{"formula": "Ba3WO6", "sg": "P21/c", "xc": "HSE", "net magnetization [μB/atom]": 0.00}
{"formula": "Sc2Si3Zr3", "sg": "P63/mcm, hexagonal", "xc": "r²SCAN", "net magnetization [μB/atom]": 0.00}